{"compound": "Ag₂CuPt", "space_group": "P4mm, No. 99", "method": "MACE-MPA-0 (machine-learned potential)", "elastic constant C44 [GPa]": 56.84, "Poisson's ratio from the Hill-averaged bulk and shear moduli": 0.340, "longitudinal wave speed cL in a polycrystal [km s⁻¹]": 3.710, "transverse elastic wave velocity in the polycrystal [km s⁻¹]": 1.825, "Debye characteristic temperature from elastic data [K]": 242.9}
{"compound": "In₃AlAs₂Bi₂", "space_group": "P3m1, No. 156", "method": "DFT (PBEsol)", "elastic constant C44 [GPa]": 14.47, "Poisson's ratio from the Hill-averaged bulk and shear moduli": 0.334, "longitudinal wave speed cL in a polycrystal [km s⁻¹]": 3.276, "transverse elastic wave velocity in the polycrystal [km s⁻¹]": 1.637, "Debye characteristic temperature from elastic data [K]": 173.5}
{"compound": "CaBa3", "space_group": "Fm-3m", "method": "DFT (r2SCAN)", "elastic constant C44 [GPa]": 10.36, "Poisson's ratio from the Hill-averaged bulk and shear moduli": 0.240, "longitudinal wave speed cL in a polycrystal [km s⁻¹]": 2.344, "transverse elastic wave velocity in the polycrystal [km s⁻¹]": 1.371, "Debye characteristic temperature from elastic data [K]": 116.4}
{"compound": "Sn₅SSe₂Te₂", "space_group": "R3̄m, No. 166", "method": "DFT (PBEsol)", "elastic constant C44 [GPa]": 50.84, "Poisson's ratio from the Hill-averaged bulk and shear moduli": 0.255, "longitudinal wave speed cL in a polycrystal [km s⁻¹]": 3.887, "transverse elastic wave velocity in the polycrystal [km s⁻¹]": 2.229, "Debye characteristic temperature from elastic data [K]": 244.3}
{"compound": "Zr₂Hf₂C", "space_group": "P3̄m1, No. 164", "method": "SevenNet-l3i5 (machine-learned potential)", "elastic constant C44 [GPa]": 35.91, "Poisson's ratio from the Hill-averaged bulk and shear moduli": 0.321, "longitudinal wave speed cL in a polycrystal [km s⁻¹]": 4.064, "transverse elastic wave velocity in the polycrystal [km s⁻¹]": 2.086, "Debye characteristic temperature from elastic data [K]": 258.2}
{"compound": "ZnCsSb", "space_group": "P6₃/mmc, No. 194", "method": "SevenNet-0+D3(BJ) (machine-learned potential)", "elastic constant C44 [GPa]": 6.44, "Poisson's ratio from the Hill-averaged bulk and shear moduli": 0.300, "longitudinal wave speed cL in a polycrystal [km s⁻¹]": 2.440, "transverse elastic wave velocity in the polycrystal [km s⁻¹]": 1.304, "Debye characteristic temperature from elastic data [K]": 132.1}
{"compound": "Ag₂GeCdCl₆", "space_group": "R3, No. 146", "method": "MACE-MPA-0 (machine-learned potential)", "elastic constant C44 [GPa]": 7.33, "Poisson's ratio from the Hill-averaged bulk and shear moduli": 0.398, "longitudinal wave speed cL in a polycrystal [km s⁻¹]": 3.433, "transverse elastic wave velocity in the polycrystal [km s⁻¹]": 1.412, "Debye characteristic temperature from elastic data [K]": 162.1}
{"compound": "PtMoZr₂", "space_group": "Fm3̄m, No. 225", "method": "DFT (PBEsol)", "elastic constant C44 [GPa]": 72.19, "directionally averaged bare plasma frequency [eV]": 4.042, "direction-averaged ρλ [10⁻¹⁶ Ω m²]": 15.98, "Poisson's ratio from the Hill-averaged bulk and shear moduli": 0.317, "longitudinal wave speed cL in a polycrystal [km s⁻¹]": 5.066, "transverse elastic wave velocity in the polycrystal [km s⁻¹]": 2.620}